DFT results

1. G-phase MnAl<sub>12</sub>, Al-site Co, Co doping level: 4.17%: DFT-PBEsol density of states within about 0.4 eV of the Fermi level 0.462 states/eV per atom
2. Fe2Si (P-3m1), (11-20) surface, 7.8 Å film: hybrid DFT (HSE06) computed band gap 0.00 eV
3. Ba<sub>2</sub>YO<sub>3</sub>F (P4/nmm), (100)-oriented surface, slab thickness = 10.8 Å: SevenNet-0 (machine-learned potential) surface energy 0.58 J/m2
4. Ta<sub>2</sub>Mo (I4/mmm), (110)-oriented surface, slab thickness = 6.8 Å: hybrid DFT (HSE06) computed band gap 0.00 eV
5. CaMg3O4 (Pmmm), S substituting for O (site 2 of 3), 1 in 16: r2SCAN+D4 computed widest gap near the Fermi level 4.651 eV, computed gap between filled and empty levels 4.651 eV
6. Ti2Mn3Si (P63/mmc), neutral Si vacancy, 36-atom cell: DFT (r2SCAN) density of states within about 0.4 eV of the Fermi level 0.929 states/eV per atom
7. ZrCu<sub>3</sub> (P6<sub>3</sub>/mmc), (0001)-oriented surface, slab thickness = 6.3 Å: EAM (force field) surface energy 1.24 J/m2
8. beta-WP<sub>2</sub>, W-site Li, substituted fraction x = 1/12: DFT-PBEsol density of states within about 0.4 eV of the Fermi level 0.215 states/eV per atom
9. Ru<sub>4</sub>Pt<sub>3</sub> (I4/mmm), (110)-oriented surface, slab thickness = 7.6 Å: hybrid DFT (HSE06) density of states within about 0.2 eV of the Fermi level 0.823 states/eV per atom
10. LaGaAl3 (I4mm), (100) surface, 4.3 Å film: DFT (r2SCAN) surface energy 1.05 J/m2
11. La<sub>2</sub>Ir<sub>4</sub>GaAs<sub>3</sub> (P-4m2), neutral La monovacancy, 30-atom host supercell, chemical potentials taken from the elemental phases: DFT-PBEsol defect formation energy 4.47 eV
12. In2SSeTe, isolated sheet: hybrid DFT (HSE06) (remark: doubtful) ionization energy 5.46 eV
13. Mg<sub>2</sub>LaZn<sub>2</sub>Sn<sub>2</sub>, film with its surfaces parallel to the (11-20) planes, slab thickness of about 9 Å, surface indexed in the ordered cell: hybrid DFT (HSE06) density of states within about 0.2 eV of the Fermi level 0.322 states/eV per atom
14. Ru<sub>6</sub>Pt (R-3m), (11-20)-oriented surface, slab thickness = 4.0 Å: r2SCAN+SOC (remark: doubtful: it includes the strain energy of another functional's geometry) surface energy 2.81 J/m2
15. NaRaIrH6 (F-43m), neutral O interstitial, 36-atom cell: PBEsol+D3(BJ)-ATM net spin moment of the cell 2 μB, largest spin moment on one atom 1.198 μB
16. Li3LaAs2 (P-3m1), (10-10) surface, 14.9 Å film: hybrid DFT (HSE06) ionization energy 4.27 eV